Relaxed structures from a DFT study of Ge on Al's site at the threading edge (a-type) dislocation in AlN (P63mc)

They can include metastable forms and reference structures, such as a clean host or a free molecule. Learned potentials proposed many of the starting structures, and made any amorphous part.

The defect in the dipole's cell (Al339GeN340, charge -2, net moment 1 μB), relaxed in r2SCAN:
680
Lattice="26.4386 0 -0.0002 1.6211 26.9622 -0.0001 0 0 9.9566" pbc="T T T"
Ge 24.304 21.702 0.025
N 6.074 8.882 1.845
N 8.925 9.108 1.826
N 22.107 16.197 1.819
N 19.214 16.329 1.847
N 20.701 18.903 1.803
N 26.291 19.411 1.85
N 18.998 0.113 1.897
N 22.253 0.139 1.901
N 15.705 0.251 1.897
N 25.583 0.318 1.899
N 2.461 0.494 1.897
N 12.385 0.451 1.895
N 5.772 0.661 1.901
N 9.064 0.696 1.904
N 17.42 2.826 1.897
N 20.629 2.787 1.895
N 23.852 2.842 1.898
N 0.692 2.991 1.898
N 14.162 2.967 1.9
N 4.003 3.174 1.9
N 10.837 3.191 1.893
N 7.375 3.388 1.91
N 19.076 5.479 1.892
N 22.218 5.477 1.891
N 15.939 5.566 1.894
N 25.384 5.559 1.894
N 2.146 5.723 1.898
N 12.787 5.736 1.886
N 5.377 5.961 1.905
N 8.541 6.446 1.892
N 17.614 8.226 1.885
N 20.653 8.169 1.883
N 23.699 8.21 1.882
N 26.723 8.347 1.882
N 14.607 8.371 1.888
N 3.244 8.568 1.878
N 11.648 8.555 1.883
N 19.164 10.899 1.873
N 22.148 10.885 1.871
N 16.209 11.045 1.88
N 25.117 11.003 1.872
N 1.601 11.232 1.876
N 13.286 11.247 1.883
N 4.499 11.479 1.868
N 10.445 11.583 1.866
N 7.424 11.672 1.856
N 20.65 13.56 1.856
N 23.604 13.638 1.856
N 17.723 13.706 1.869
N 14.819 13.936 1.88
N 26.497 13.912 1.871
N 2.983 14.119 1.871
N 11.927 14.188 1.876
N 5.931 14.29 1.87
N 8.942 14.308 1.872
N 16.343 16.616 1.873
N 24.947 16.597 1.859
N 1.46 16.773 1.866
N 13.429 16.835 1.878
N 4.426 16.931 1.873
N 7.438 16.999 1.877
N 10.453 16.967 1.879
N 17.945 19.271 1.86
N 23.256 19.269 1.861
N 15.019 19.483 1.875
N 2.859 19.562 1.874
N 12.019 19.62 1.881
N 5.91 19.662 1.881
N 8.972 19.682 1.883
N 20.237 21.747 1.875
N 16.951 22.025 1.883
N 24.514 22.004 1.851
N 27.595 22.14 1.879
N 13.754 22.22 1.887
N 4.296 22.274 1.885
N 7.446 22.347 1.889
N 10.594 22.328 1.889
N 22.248 24.348 1.902
N 18.874 24.494 1.894
N 25.676 24.632 1.899
N 15.544 24.724 1.892
N 2.543 24.801 1.893
N 5.806 24.945 1.894
N 12.265 24.926 1.895
N 9.04 25.006 1.896
Al 22.12 17.925 2.428
Al 24.821 18.45 2.449
Al 21.592 20.429 2.439
Al 18.484 21.008 2.448
Al 19.022 1.918 2.475
Al 22.246 1.939 2.477
Al 15.769 2.044 2.477
Al 25.522 2.095 2.48
Al 12.478 2.222 2.484
Al 2.383 2.274 2.479
Al 5.721 2.464 2.477
Al 9.07 2.521 2.479
Al 17.489 4.623 2.48
Al 20.646 4.583 2.479
Al 23.817 4.636 2.479
Al 0.585 4.776 2.481
Al 14.333 4.755 2.487
Al 3.827 4.959 2.479
Al 7.162 5.211 2.474
Al 19.118 7.274 2.481
Al 22.188 7.272 2.48
Al 16.066 7.364 2.486
Al 25.255 7.354 2.481
Al 1.849 7.51 2.484
Al 13.051 7.525 2.495
Al 4.803 7.722 2.482
Al 10.045 7.806 2.496
Al 7.574 8.056 2.459
Al 17.65 10.019 2.481
Al 20.654 9.959 2.477
Al 23.665 10.003 2.476
Al 26.644 10.146 2.478
Al 14.686 10.171 2.484
Al 3.133 10.368 2.476
Al 11.745 10.383 2.478
Al 6.02 10.638 2.475
Al 8.909 10.792 2.475
Al 19.158 12.682 2.473
Al 22.149 12.669 2.468
Al 16.213 12.84 2.478
Al 25.118 12.797 2.47
Al 1.581 13.04 2.472
Al 13.296 13.057 2.478
Al 4.499 13.258 2.476
Al 10.408 13.339 2.483
Al 7.435 13.417 2.481
Al 20.642 15.325 2.459
Al 23.626 15.42 2.458
Al 17.714 15.492 2.47
Al 14.825 15.742 2.476
Al 26.473 15.731 2.463
Al 2.976 15.911 2.473
Al 11.91 15.967 2.481
Al 5.94 16.061 2.479
Al 8.936 16.08 2.481
Al 19.251 18.098 2.454
Al 16.425 18.42 2.471
Al 1.378 18.567 2.466
Al 13.486 18.625 2.477
Al 4.397 18.715 2.474
Al 10.479 18.75 2.479
Al 7.44 18.78 2.478
Al 26.039 21.186 2.451
Al 2.741 21.345 2.47
Al 15.297 21.257 2.464
Al 5.877 21.447 2.474
Al 12.144 21.404 2.472
Al 9.009 21.468 2.475
Al 20.519 23.533 2.457
Al 24.058 23.637 2.459
Al 17.153 23.798 2.464
Al 27.365 23.897 2.468
Al 13.861 24.005 2.469
Al 4.198 24.053 2.472
Al 7.429 24.136 2.474
Al 10.633 24.118 2.473
Al 22.253 26.178 2.469
Al 18.949 26.292 2.469
Al 25.581 26.384 2.478
Al 15.628 26.507 2.473
Al 2.457 26.572 2.476
Al 5.764 26.734 2.475
Al 12.3 26.724 2.473
Al 9.041 26.808 2.474
Al 11.314 4.833 2.582
N 7.526 8.024 4.321
N 6.02 10.619 4.348
N 8.901 10.77 4.329
N 20.639 15.3 4.333
N 23.649 15.371 4.335
N 22.171 17.9 4.292
N 19.251 18.071 4.32
N 24.885 18.358 4.339
N 21.501 20.519 4.327
N 26.108 21.178 4.341
N 19.019 1.942 4.386
N 22.25 1.965 4.387
N 15.762 2.073 4.386
N 25.522 2.122 4.386
N 2.384 2.305 4.388
N 12.462 2.266 4.39
N 5.725 2.494 4.395
N 9.074 2.553 4.4
N 17.487 4.634 4.382
N 20.646 4.594 4.381
N 23.817 4.65 4.381
N 0.58 4.79 4.382
N 14.322 4.773 4.383
N 3.816 4.972 4.385
N 11.181 4.95 4.359
N 7.147 5.216 4.394
N 19.117 7.27 4.374
N 22.186 7.269 4.373
N 25.25 7.348 4.372
N 16.068 7.355 4.376
N 1.833 7.495 4.369
N 13.064 7.508 4.373
N 4.768 7.695 4.362
N 10.078 7.721 4.371
N 20.651 9.945 4.365
N 17.642 10.003 4.368
N 23.669 9.986 4.364
N 26.654 10.122 4.365
N 14.677 10.151 4.372
N 3.141 10.342 4.365
N 11.737 10.351 4.375
N 22.152 12.644 4.352
N 19.146 12.661 4.357
N 16.195 12.816 4.365
N 25.138 12.763 4.356
N 1.602 13.007 4.363
N 13.278 13.03 4.372
N 4.515 13.237 4.36
N 10.393 13.317 4.359
N 7.44 13.399 4.353
N 17.699 15.467 4.353
N 14.809 15.716 4.368
N 26.503 15.684 4.355
N 2.998 15.887 4.361
N 11.897 15.947 4.367
N 5.953 16.046 4.362
N 8.935 16.066 4.364
N 16.423 18.395 4.361
N 1.409 18.546 4.357
N 13.482 18.61 4.37
N 4.413 18.706 4.367
N 10.48 18.742 4.371
N 7.447 18.775 4.37
N 18.453 21.022 4.372
N 15.289 21.261 4.378
N 2.761 21.351 4.373
N 12.144 21.408 4.379
N 5.887 21.454 4.377
N 9.014 21.473 4.378
N 20.505 23.578 4.384
N 24.016 23.664 4.375
N 17.144 23.83 4.38
N 27.375 23.935 4.383
N 13.857 24.028 4.383
N 4.207 24.079 4.383
N 10.633 24.134 4.383
N 7.435 24.154 4.383
N 22.252 26.213 4.391
N 18.941 26.329 4.385
N 25.576 26.409 4.39
N 15.62 26.542 4.385
N 2.463 26.61 4.386
N 5.771 26.764 4.388
N 9.044 26.832 4.389
N 12.296 26.754 4.389
Al 12.764 5.735 4.948
Al 5.348 5.969 4.948
Al 8.501 6.518 4.934
Al 8.906 9.06 4.945
Al 22.132 16.216 4.939
Al 24.957 16.581 4.942
Al 20.783 18.895 4.917
Al 23.308 19.31 4.934
Al 26.269 19.405 4.949
Al 20.238 21.741 4.935
Al 19.005 0.123 4.959
Al 22.261 0.148 4.962
Al 15.71 0.27 4.96
Al 25.57 0.324 4.968
Al 2.452 0.514 4.966
Al 12.387 0.48 4.961
Al 5.768 0.68 4.963
Al 9.061 0.712 4.962
Al 17.425 2.836 4.962
Al 20.634 2.794 4.964
Al 23.853 2.853 4.964
Al 0.684 3.005 4.964
Al 14.166 2.985 4.958
Al 3.992 3.193 4.962
Al 10.839 3.247 4.952
Al 7.366 3.407 4.959
Al 19.08 5.482 4.965
Al 22.219 5.482 4.964
Al 15.943 5.568 4.963
Al 25.378 5.565 4.962
Al 2.13 5.728 4.959
Al 17.616 8.221 4.968
Al 20.654 8.166 4.967
Al 23.699 8.207 4.966
Al 26.719 8.339 4.966
Al 14.608 8.362 4.971
Al 11.636 8.527 4.966
Al 3.233 8.55 4.966
Al 6.064 8.861 4.956
Al 19.162 10.894 4.967
Al 22.151 10.88 4.964
Al 16.202 11.032 4.969
Al 25.126 10.993 4.964
Al 1.608 11.216 4.963
Al 13.275 11.227 4.969
Al 4.505 11.464 4.964
Al 10.421 11.554 4.968
Al 7.426 11.65 4.963
Al 20.655 13.559 4.959
Al 23.617 13.631 4.958
Al 17.718 13.697 4.964
Al 14.808 13.917 4.966
Al 26.508 13.896 4.956
Al 2.991 14.106 4.963
Al 11.909 14.166 4.97
Al 5.936 14.277 4.966
Al 8.936 14.296 4.967
Al 19.229 16.328 4.953
Al 16.346 16.598 4.961
Al 1.458 16.764 4.957
Al 13.424 16.817 4.969
Al 4.426 16.924 4.965
Al 7.436 16.992 4.968
Al 10.449 16.956 4.97
Al 17.993 19.249 4.957
Al 15.042 19.467 4.967
Al 2.848 19.561 4.964
Al 12.026 19.613 4.97
Al 5.904 19.661 4.968
Al 8.972 19.68 4.969
Al 24.439 21.872 4.998
Al 16.963 22.031 4.956
Al 27.565 22.144 4.966
Al 13.762 22.225 4.964
Al 4.282 22.281 4.967
Al 10.595 22.333 4.966
Al 7.441 22.353 4.967
Al 22.269 24.354 4.955
Al 18.888 24.511 4.955
Al 25.64 24.597 4.975
Al 15.553 24.744 4.961
Al 2.525 24.816 4.967
Al 12.266 24.941 4.963
Al 5.798 24.96 4.966
Al 9.038 25.018 4.964
N 6.074 8.882 6.824
N 8.925 9.108 6.805
N 22.148 10.885 6.849
N 4.499 11.479 6.846
N 10.445 11.583 6.845
N 7.424 11.672 6.835
N 20.65 13.559 6.834
N 23.604 13.637 6.835
N 17.723 13.706 6.847
N 26.497 13.91 6.849
N 2.983 14.119 6.849
N 5.931 14.29 6.848
N 22.107 16.195 6.797
N 19.215 16.329 6.825
N 24.949 16.592 6.839
N 1.461 16.772 6.843
N 20.702 18.9 6.769
N 17.945 19.271 6.839
N 26.29 19.407 6.829
N 24.479 21.976 6.811
N 18.998 0.112 6.877
N 22.253 0.139 6.879
N 15.705 0.251 6.875
N 25.581 0.315 6.878
N 2.46 0.493 6.875
N 12.385 0.451 6.874
N 5.772 0.661 6.879
N 9.064 0.696 6.882
N 17.42 2.826 6.875
N 20.629 2.787 6.874
N 23.852 2.841 6.876
N 0.691 2.99 6.877
N 14.162 2.967 6.879
N 4.002 3.173 6.879
N 10.837 3.191 6.871
N 7.375 3.388 6.889
N 19.076 5.479 6.87
N 22.218 5.477 6.87
N 15.939 5.566 6.872
N 25.383 5.559 6.872
N 2.146 5.723 6.876
N 12.787 5.736 6.864
N 5.377 5.961 6.883
N 8.541 6.446 6.871
N 17.614 8.226 6.863
N 20.653 8.168 6.861
N 23.699 8.209 6.86
N 26.723 8.347 6.861
N 14.607 8.371 6.866
N 3.244 8.568 6.856
N 11.648 8.555 6.861
N 19.164 10.899 6.852
N 16.209 11.045 6.858
N 25.117 11.003 6.851
N 1.601 11.231 6.855
N 13.286 11.247 6.861
N 14.819 13.936 6.858
N 11.927 14.188 6.855
N 8.943 14.308 6.851
N 16.343 16.616 6.852
N 13.429 16.835 6.856
N 4.426 16.931 6.852
N 7.438 16.999 6.855
N 10.453 16.967 6.857
N 23.261 19.252 6.852
N 15.019 19.483 6.853
N 2.859 19.562 6.852
N 12.019 19.62 6.859
N 5.909 19.662 6.859
N 8.972 19.682 6.861
N 20.232 21.749 6.85
N 16.95 22.026 6.86
N 27.585 22.136 6.853
N 13.754 22.22 6.865
N 4.293 22.273 6.863
N 7.445 22.347 6.867
N 10.593 22.328 6.867
N 22.247 24.346 6.881
N 18.873 24.494 6.873
N 25.669 24.623 6.88
N 15.544 24.725 6.87
N 2.541 24.799 6.871
N 5.806 24.944 6.872
N 12.265 24.926 6.873
N 9.04 25.006 6.874
Al 7.574 8.056 7.438
Al 22.149 12.668 7.446
Al 25.118 12.797 7.449
Al 20.641 15.324 7.438
Al 23.626 15.418 7.437
Al 17.715 15.492 7.448
Al 26.476 15.728 7.443
Al 22.115 17.921 7.413
Al 19.253 18.099 7.432
Al 16.425 18.42 7.449
Al 24.826 18.442 7.435
Al 1.378 18.567 7.441
Al 21.579 20.43 7.415
Al 18.481 21.009 7.428
Al 26.012 21.186 7.425
Al 2.735 21.345 7.447
Al 15.297 21.257 7.442
Al 20.518 23.533 7.435
Al 24.049 23.6 7.442
Al 17.152 23.798 7.441
Al 27.362 23.892 7.445
Al 13.861 24.005 7.447
Al 4.197 24.052 7.45
Al 22.255 26.174 7.446
Al 18.949 26.292 7.447
Al 19.023 1.917 7.453
Al 22.246 1.938 7.455
Al 15.769 2.044 7.456
Al 25.521 2.093 7.458
Al 12.478 2.222 7.463
Al 2.383 2.273 7.458
Al 5.721 2.464 7.455
Al 9.07 2.521 7.458
Al 17.489 4.623 7.459
Al 20.646 4.582 7.457
Al 23.817 4.635 7.458
Al 0.584 4.775 7.459
Al 14.333 4.755 7.465
Al 3.827 4.958 7.457
Al 7.161 5.211 7.452
Al 19.118 7.274 7.459
Al 22.188 7.272 7.458
Al 16.066 7.364 7.464
Al 25.255 7.354 7.46
Al 1.849 7.51 7.462
Al 13.051 7.525 7.473
Al 4.803 7.722 7.46
Al 10.045 7.806 7.474
Al 17.65 10.019 7.459
Al 20.654 9.959 7.455
Al 23.665 10.003 7.455
Al 26.644 10.146 7.456
Al 14.686 10.171 7.462
Al 3.133 10.367 7.455
Al 11.745 10.383 7.456
Al 6.02 10.638 7.453
Al 8.909 10.792 7.453
Al 19.157 12.682 7.451
Al 16.213 12.84 7.456
Al 1.582 13.039 7.451
Al 13.296 13.057 7.456
Al 4.499 13.258 7.454
Al 10.408 13.339 7.461
Al 7.435 13.417 7.459
Al 14.825 15.742 7.454
Al 2.976 15.91 7.451
Al 11.91 15.967 7.459
Al 5.941 16.061 7.457
Al 8.936 16.08 7.46
Al 13.486 18.625 7.455
Al 4.396 18.715 7.452
Al 10.479 18.75 7.457
Al 7.439 18.78 7.456
Al 5.876 21.447 7.452
Al 12.144 21.404 7.45
Al 9.009 21.468 7.453
Al 7.429 24.136 7.452
Al 10.633 24.118 7.451
Al 25.577 26.376 7.459
Al 15.628 26.507 7.451
Al 2.456 26.57 7.455
Al 5.764 26.733 7.453
Al 12.3 26.724 7.451
Al 9.041 26.808 7.452
Al 11.314 4.833 7.56
N 11.181 4.95 9.337
N 25.25 7.348 9.35
N 1.833 7.495 9.347
N 4.768 7.695 9.34
N 10.078 7.721 9.349
N 7.526 8.024 9.299
N 20.651 9.945 9.343
N 17.642 10.002 9.347
N 23.669 9.986 9.342
N 26.654 10.123 9.343
N 14.677 10.151 9.35
N 3.14 10.342 9.344
N 6.02 10.619 9.326
N 8.901 10.77 9.307
N 22.152 12.645 9.331
N 19.146 12.661 9.335
N 16.195 12.815 9.344
N 25.137 12.764 9.334
N 1.601 13.008 9.342
N 4.515 13.237 9.338
N 10.393 13.317 9.337
N 7.44 13.399 9.331
N 20.639 15.3 9.312
N 23.649 15.374 9.314
N 17.697 15.464 9.331
N 14.808 15.715 9.346
N 26.499 15.689 9.334
N 2.998 15.886 9.339
N 11.897 15.947 9.345
N 5.953 16.046 9.341
N 8.935 16.066 9.343
N 22.168 17.902 9.275
N 19.243 18.065 9.299
N 16.419 18.394 9.339
N 24.876 18.377 9.323
N 1.416 18.541 9.334
N 13.48 18.61 9.348
N 4.415 18.706 9.345
N 10.479 18.741 9.35
N 7.448 18.775 9.349
N 21.451 20.494 9.292
N 26.144 21.176 9.323
N 19.02 1.94 9.364
N 22.25 1.962 9.365
N 15.762 2.073 9.364
N 25.521 2.119 9.365
N 2.384 2.305 9.366
N 12.462 2.266 9.368
N 5.725 2.494 9.373
N 9.074 2.553 9.378
N 17.488 4.634 9.36
N 20.646 4.593 9.359
N 23.817 4.649 9.36
N 0.579 4.789 9.36
N 14.322 4.773 9.362
N 3.816 4.972 9.363
N 7.147 5.217 9.372
N 19.117 7.27 9.352
N 22.186 7.269 9.351
N 16.068 7.354 9.354
N 13.064 7.508 9.351
N 11.737 10.351 9.353
N 13.278 13.03 9.35
N 18.44 21.024 9.351
N 15.286 21.261 9.356
N 2.768 21.352 9.351
N 12.143 21.408 9.357
N 5.89 21.454 9.355
N 9.014 21.473 9.356
N 20.501 23.572 9.363
N 24.015 23.648 9.37
N 17.142 23.83 9.359
N 27.38 23.935 9.361
N 13.856 24.028 9.361
N 4.209 24.079 9.361
N 10.633 24.134 9.361
N 7.436 24.154 9.361
N 22.254 26.207 9.369
N 18.941 26.328 9.363
N 25.574 26.397 9.369
N 15.619 26.543 9.363
N 2.464 26.61 9.364
N 5.771 26.764 9.366
N 9.044 26.832 9.367
N 12.296 26.754 9.367
Al 19.005 0.121 9.936
Al 22.263 0.142 9.94
Al 15.71 0.27 9.938
Al 25.569 0.32 9.945
Al 2.452 0.515 9.944
Al 12.387 0.48 9.939
Al 5.768 0.68 9.942
Al 9.061 0.712 9.94
Al 17.425 2.835 9.94
Al 20.635 2.792 9.942
Al 23.853 2.852 9.942
Al 0.683 3.004 9.942
Al 14.166 2.985 9.936
Al 3.992 3.193 9.941
Al 10.839 3.247 9.93
Al 7.366 3.407 9.938
Al 19.08 5.481 9.943
Al 22.219 5.481 9.943
Al 15.943 5.568 9.942
Al 25.377 5.565 9.941
Al 2.129 5.728 9.937
Al 12.764 5.735 9.926
Al 5.348 5.969 9.927
Al 8.501 6.518 9.912
Al 17.616 8.221 9.947
Al 20.654 8.166 9.945
Al 23.699 8.207 9.944
Al 26.719 8.339 9.944
Al 14.608 8.362 9.949
Al 11.636 8.527 9.944
Al 3.233 8.551 9.944
Al 6.064 8.861 9.935
Al 8.905 9.06 9.923
Al 19.162 10.894 9.945
Al 22.152 10.88 9.942
Al 16.202 11.032 9.947
Al 25.125 10.994 9.942
Al 1.608 11.216 9.941
Al 13.275 11.226 9.947
Al 4.505 11.464 9.942
Al 10.421 11.554 9.946
Al 7.426 11.65 9.942
Al 20.655 13.559 9.938
Al 23.617 13.633 9.936
Al 17.717 13.695 9.942
Al 14.808 13.917 9.944
Al 26.507 13.899 9.934
Al 2.991 14.105 9.941
Al 11.909 14.166 9.948
Al 5.936 14.277 9.944
Al 8.936 14.296 9.945
Al 22.132 16.218 9.917
Al 19.226 16.324 9.931
Al 16.345 16.598 9.939
Al 24.951 16.594 9.918
Al 1.46 16.762 9.936
Al 13.424 16.817 9.947
Al 4.427 16.923 9.943
Al 7.436 16.992 9.946
Al 10.449 16.956 9.948
Al 20.771 18.885 9.903
Al 17.989 19.249 9.934
Al 23.286 19.361 9.887
Al 26.283 19.398 9.925
Al 15.039 19.468 9.946
Al 2.851 19.562 9.941
Al 12.025 19.613 9.948
Al 5.906 19.661 9.946
Al 8.972 19.68 9.947
Al 20.225 21.731 9.912
Al 16.957 22.032 9.936
Al 27.577 22.149 9.948
Al 13.76 22.225 9.942
Al 4.286 22.281 9.945
Al 10.595 22.333 9.945
Al 7.442 22.353 9.945
Al 22.26 24.35 9.935
Al 18.886 24.51 9.933
Al 15.552 24.745 9.939
Al 2.527 24.817 9.945
Al 12.265 24.941 9.941
Al 5.799 24.961 9.944
Al 9.038 25.019 9.943
Al 25.643 24.576 9.954
